DFT results

tetragonal CuSr2LiO4 (P4/mmm, No. 123); r2SCAN+D4; E_f: -2.19 eV/atom
rhombohedral SnInPdBa (R3m, No. 160); SCAN (remark: doubtful: it includes the strain energy of another functional's geometry); E_f: -0.70 eV/atom
orthorhombic Pt2CsFr3H4 (Amm2, No. 38); PET-MAD-S 1.6 (machine-learned potential) (remark: doubtful: it relaxed to a cell whose proportions differ from the given one's by over 8%); E_f: -0.37 eV/atom
Na2CdGeSe3S (Cm); GGA-PBEsol; E_f: -0.71 eV/atom
orthorhombic PdVGeSi (Pmn21, No. 31); r2SCAN+D3(BJ)-ATM; E_f: -0.25 eV/atom
Cs2CuAuCl6 (I4/mmm); MACE-MPA-0 (machine-learned potential); E_f: -1.24 eV/atom
orthorhombic Pt3Ir (Pmmm, No. 47); vdW-DF-C09; E_f: 0.06 eV/atom
WNi4 (I4/m); rVV10 (remark: doubtful: it includes the strain energy of another functional's geometry); E_f: -0.08 eV/atom
Sr2MgZn (P4mm); GGA-PBEsol; E_f: -0.03 eV/atom
tetragonal MnCrV4 (P4/mmm, No. 123); SCAN+rVV10; E_f: -0.10 eV/atom
monoclinic Au3Li3H4F2 (Cm, No. 8); SevenNet-l3i5+D3(BJ) (machine-learned potential); E_f: -0.74 eV/atom
triclinic PbSnGeCSi8 (P1, No. 1); DFT-LDA (remark: doubtful: it includes the strain energy of another functional's geometry); E_f: 0.24 eV/atom
SrAg2GaGe (Imm2); PET-OMat-S (machine-learned potential); E_f: -0.33 eV/atom
orthorhombic Ga4Zn2InMgBa2 (C222, No. 21); GGA-PBEsol; E_f: -0.38 eV/atom
LuTiN2 (R-3m); r2SCAN-L; E_f: -1.86 eV/atom
tetragonal Zn4KSb3 (P4/mmm, No. 123); HSE; E_f: -0.23 eV/atom
hexagonal Zn6InZr2 (P6/mmm, No. 191); SCAN (remark: doubtful: it includes the strain energy of another functional's geometry); E_f: -0.22 eV/atom
hexagonal WNbTiN3 (P-6, No. 174); GGA-PBEsol; E_f: -1.26 eV/atom
monoclinic Bi3SbTe4S2 (Pm, No. 6); DFT-LDA; E_f: -0.29 eV/atom
hexagonal Au2Ta (P6/mmm, No. 191); r²SCAN; E_f: -0.05 eV/atom
tetragonal SnZrTe4 (I-4, No. 82); r²SCAN; E_f: -0.41 eV/atom
monoclinic Mo2WS5Te (Cm, No. 8); DFT-LDA; E_f: -0.98 eV/atom
Zn2SnGeAs4 (I-4); HSE; E_f: -0.25 eV/atom
hexagonal AlYSi (P-6m2, No. 187); GAM (remark: doubtful: it relaxed to a cell whose proportions differ from the given one's by over 8%); E_f: -0.38 eV/atom
monoclinic ZnPb5Se6 (C2/m, No. 12); GGA-PBEsol; E_f: -0.49 eV/atom
Ba2Cu2HfSeS4 (C2/m); SOGGA; E_f: -1.43 eV/atom
rhombohedral Al4ZnP4S (R3m, No. 160); HSE; E_f: -0.78 eV/atom
Y3Sc2GaN6 (P4/mmm); r²SCAN; E_f: -1.59 eV/atom
orthorhombic In2CdAg3Pd3Pt3 (Cmm2, No. 35); PET-OMat-S (machine-learned potential); E_f: -0.27 eV/atom
Pb5SnS4Se2 (P-3m1); r²SCAN; E_f: -0.64 eV/atom
cubic ordered ScRhTe0.75S0.25 (P-43m, No. 215); r2SCAN+D3(BJ)-ATM; E_f: -1.19 eV/atom
tetragonal ordered Ga0.2Al0.8P (I-4m2, No. 119); MACE-MPA-0 (machine-learned potential); E_f: -0.59 eV/atom